DFT results

LAK run on Ag5AuIn2 (No. 21), uniaxially strained by -0.8% along [010] finished: theoretical band gap = 0.00 eV